DFT results

We ran rev-vdW-DF2 on Co(CO)4 adsorbed on Si-terminated CoSi2(111) precovered with 8.1 Cl per nm² (1.12 nm² cell) (remark: the surface itself rearranges) and found that its longest cobalt-carbon bond length in the adsorbate is 1.81 angstrom and its carbon–oxygen bond length in the adsorbate is 1.15 angstrom.
When H_i in amorphous InGaZnO4 (mean over samples) is calculated with HSE06 (relaxed in HSE06) + transition-state theory with r2SCAN prefactors (remark: a learned potential made the glass; the activation energy is too high, to judge by measurements), the common logarithm of the defect's effective diffusion coefficient in cm² s⁻¹, 100 °C, EF = EC, trapping at charge -1 included is -18.3, the common logarithm of the defect's effective diffusion coefficient in cm² s⁻¹, 200 °C, EF = EC, trapping at charge -1 included is -14.8 and the common logarithm of the defect's effective diffusion coefficient in cm² s⁻¹, 300 °C, EF = EC, trapping at charge -1 included is -12.4.
When CH2 adsorbed on Rh(111) precovered with 1.9 (MeCp) per nm² (1.57 nm² cell) is calculated with rev-vdW-DF2, the Bader charge on the adsorbate (net) is -0.32 e, the adsorption-induced work function change is -0.06 eV and the maximum harmonic vibrational wavenumber of the adsorbate is 2927 1/cm.
We ran DFT-r2SCAN on In at the Σ13 (31-40) symmetric tilt grain boundary about [0001] in hcp Ru (substituting for Ru 0.9 Å from the boundary plane, one solute atom per 0.83 nm²) (remark: this method missed its lab check) and found that its E_seg relative to a substitutional site in bulk Ru (negative if bound) is -1.02 eV.
We ran HSE06-D3(BJ)//r2SCAN+rVV10 on the etch step (*Si)2(*SiF)SiF + CF3(g) → (*Si)(*SiF)SiF(CF3) + *Si• (CF3• breaking the Si-Si back bond) on Si(100)-2×1 with the dangling bond of every dimer atom saturated by one F (1.18 nm² cell) (remark: not checked against measurements) and found that its E_ads of the reactant (negative if bound) is -0.16 eV and its reaction energy ΔEr (product relative to isolated reactants) is -0.45 eV.
When an O atom (bonded to C; one of 2 alike) of intact adsorbed CoCp(CO)2 on bare Ge(100), with buckled dimers (p(2×2)) (coverage 0.78 per nm²) is calculated with r2SCAN ΔSCF on r2SCAN+rVV10 geometries (remark: not checked against measurements), the initial-state part of the O 1s shift (relative to O bonded to C in gaseous CoCp(CO)2) is 1.66 eV.
When the Y_Hf–Ta_Hf pair in monoclinic hafnium oxide [#14] (in its lowest form at each charge) is calculated with DD-r2SCAN (remark: the supercell may bias an open shell's anisotropy; not checked against measurements), the algebraically smallest eigenvalue of Pij, the elastic dipole tensor, in the +1 charge state with EF at the valence-band edge (positive if the crystal expands) is 2.6 eV, the intermediate principal double-force moment of the defect (elastic dipole, positive = expansive), charge +1, Fermi level at the top of the valence band is 5.0 eV and the largest elastic dipole eigenvalue at charge +1, Fermi energy at the valence-band maximum (positive if the lattice expands) is 6.8 eV.
We ran DD-PBE0 on HSE06 geometries on the H_i–Hf_La pair in hexagonal lanthanum oxide (charge -1, spin 1/2, about Cs symmetry, nucleus: La with 7 O at 2.32 to 2.79 Å, 3.86 Å from the atom with the most spin, mean of 2 alike) (remark: a lower, rearranged state exists; the cell is far too small for this state) and found that its N↑ − N↓ in the atom's Voronoi cell is 0.005 electrons.